DFT results

formula  space group  system  theory  energy relative to the Im-3m order [meV/atom]
Mg<sub>3</sub>ScAg<sub>4</sub>  P4/mmm  P4/mmm order with 33% unlike pairs  PET-MAD-S 1.6 (machine-learned potential)  -21.29